Calculated properties

crystal  symmetry  case  theory  remark  result  measured
monoclinic Nb$_{2}$TaN$_{3}$  No. 11  C substitutional on N (next to 2 Nb and 4 Ta), 1 of 12 replaced  r²SCAN  -  density of states within about 0.4 eV of the Fermi level 0.242 states/eV per atom  -
HfTaC2  R-3m  neutral Ta vacancy, 28-atom cell, from the pure elements  MACE-MPA-0 (machine-learned potential)  -  formation energy 5.83 eV  -
monoclinic Zn$_{2}$HgSTeSe  No. 8  -  GGA-PBEsol  -  formation energy -0.42 eV/atom  -
monoclinic Cu$_{7}$Ni  No. 10  neutral missing Cu atom (site 4 of 5), periodic cell with 32 atoms  r²SCAN+rVV10  -  density of states within about 0.4 eV of the Fermi level 0.444 states/eV per atom  -
IrN2  P21/c  O substituting for N (site 2 of 2), 1 in 24  r²SCAN+rVV10  doubtful: it includes the strain energy of another functional's geometry  substitution energy -0.47 eV  -
β-ZnC$_{2}$O$_{4}$  -  Cd substitutional on Zn, 1 of 4 replaced  rVV10  -  substitution energy 0.58 eV  -
triclinic SiO$_{2}$  No. 2  -  HSE  -  computed widest gap near the Fermi level 7.785 eV; computed gap between filled and empty levels 7.785 eV  SiO2 (quartz, P3121): band gap = 9.0 eV (approximate)
Na2GeS3  P21/c  O substituting for S (5-fold site), 1 in 12  HISS  -  computed widest gap near the Fermi level 4.309 eV; computed gap between filled and empty levels 4.309 eV  -
ScZrZn2  Fm-3m  (110) surface, 11.6 Å film  LDA  -  computed band gap 0.00 eV  -
tetragonal GaCuPt$_{2}$  No. 123  Au substitutional on Pt, dopant: Au, 12.5%  HSE  -  density of states within about 0.4 eV of the Fermi level 0.164 states/eV per atom  -
tetragonal PdPtZr$_{6}$  No. 139  -  GGA-PBEsol  -  formation energy -0.47 eV/atom  -
Ge2BiSbSe5  Cm  -  r²SCAN  -  electron effective mass 0.16 m_e  -
C15 Co$_{2}$Ti  -  -  r²SCAN+rVV10  -  density of states within about 0.4 eV of the Fermi level 1.308 states/eV per atom  -
delta-Al$_{3}$Pd$_{2}$  -  Ag substitutional on Pd, dopant: Ag, 5.56%  r²SCAN  -  density of states within about 0.4 eV of the Fermi level 0.221 states/eV per atom  -
orthorhombic AuRbS$_{2}$(100) surface  No. 63  d$_{slab}$ = 8.5 Å  HSE  -  computed smallest direct gap 1.874 eV  -
orthorhombic HfSc$_{4}$N$_{5}$(010) surface  No. 71  d$_{slab}$ = 8.9 Å  PET-OMAD-S (machine-learned potential)  -  surface energy 1.44 J/m2  -
orthorhombic Hg$_{2}$CdSTe$_{2}$(100) surface  No. 44  d$_{slab}$ = 6.7 Å  rev-vdW-DF2  -  electron affinity 4.55 eV  -
rhombohedral NbPo$_{2}$H  No. 160  -  PET-MAD-S 1.6+D3(BJ) (machine-learned potential)  -  formation energy -0.21 eV/atom  -
monoclinic TaCaBa$_{2}$O$_{6}$  No. 12  neutral native Ba interstitial, periodic cell with 30 atoms  r²SCAN  -  density of states within about 0.4 eV of the Fermi level 0.528 states/eV per atom  -
hexagonal NiCo$_{5}$(10$\bar{1}$0) surface  No. 189  d$_{slab}$ = 11.1 Å  PET-OMat-S (machine-learned potential)  -  surface energy 2.61 J/m2  -
trigonal Zn$_{6}$Se$_{5}$Te(10$\bar{1}$0) surface  No. 157  d$_{slab}$ = 18.1 Å  PBEsol+D3  -  ionization potential 5.56 eV  -
AgCu7  P4/mmm  -  r²SCAN+D3(BJ)  -  density of states within about 0.2 eV of the Fermi level 0.277 states/eV per atom  -
monoclinic MoW$_{2}$Nb$_{8}$(110) surface  No. 12  d$_{slab}$ = 8.5 Å  MS0  doubtful: it includes the strain energy of another functional's geometry  surface energy 2.78 J/m2  -
In5Ga3Te8  I4/mmm  neutral H interstitial, 32-atom cell  HSE  -  density of states within about 0.4 eV of the Fermi level 0.333 states/eV per atom  -